First-principles data

[ωB97M-V//ωB97X-D3(BJ)] gas-phase dissociation CrO2Et2⁺ (rearranged) → Cr(O)Et2 + O⁺ (remark: not checked against measurements; unsure, as CCSD(T) disagrees; the double hybrid and the other functionals disagree): dissociation energy D_0 = 11.00 eV
[ωB97M-V//ωB97X-D3(BJ)] gas-phase dissociation Hf(OMe)3(OSiMe3)⁺ → Hf(OMe)2(OSiMe3) + OCH3⁺ (rearranged) (remark: not checked against measurements): dissociation energy D_0 = 3.49 eV
[ωB97M-V//ωB97X-D3(BJ)] gas-phase dissociation La(OH)(OiPr)2⁺ → La(OH)(OiPr) + OiPr⁺ (rearranged) (remark: not checked against measurements): dissociation energy D_0 = 2.20 eV
[ωB97M-V//ωB97X-D3(BJ)] the gas-phase dissociation Co(CO)(NO)(PMe3)⁻ → Co(CO)(NO)⁻ + PMe3 (remark: not checked against measurements; spin-contaminated): dissociation energy D_0 = 0.74 eV
[ωB97M-V//ωB97X-D3(BJ)] gas-phase dissociation Nb(O)HEt2⁺ (rearranged) → NbHEt2⁺ + O (remark: not checked against measurements; unsure, as CCSD(T) disagrees): dissociation energy D_0 = 6.84 eV
[ωB97M-V//ωB97X-D3(BJ)] gas-phase dissociation SnH3(NMe2)⁺ → SnH3 + NMe2⁺ (rearranged) (remark: not checked against measurements): dissociation energy D_0 = 0.81 eV
[ωB97M-V//ωB97X-D3(BJ)] gas-phase dissociation NbPhCl4⁻ → NbPhCl3⁻ + Cl (remark: not checked against measurements): dissociation energy D_0 = 3.68 eV
[ωB97M-V//ωB97X-D3(BJ)] gas-phase dissociation Sc(NH2)(OiPr)2⁻ → Sc(NH2)(OiPr) + OiPr⁻ (remark: not checked against measurements): dissociation energy D_0 = 3.50 eV
[ωB97M-V//ωB97X-D3(BJ)] gas-phase dissociation TiPh(OMe)3⁺ → TiPh(OMe)2 + OCH3⁺ (rearranged) (remark: not checked against measurements): dissociation energy D_0 = 3.35 eV
[ωB97M-V//ωB97X-D3(BJ)] gas-phase dissociation PdF(acac)⁺ → Pd(acac) + F⁺, acac: acetylacetonato (remark: not checked against measurements): dissociation energy D_0 = 12.15 eV
[ωB97M-V//ωB97X-D3(BJ)] gas-phase dissociation of the loosely bound Mn(CF₃)(CO)₅⁻ complex into Mn(CO)₅⁻ and CF₃ (remark: not checked against measurements; far from the other functionals; the double hybrid and the other functionals disagree): dissociation energy D_0 = 1.44 eV
[ωB97M-V//ωB97X-D3(BJ)] gas-phase dissociation Y(OH)(OEt)2⁻ → Y(OEt)2 + OH⁻ (remark: not checked against measurements): dissociation energy D_0 = 3.92 eV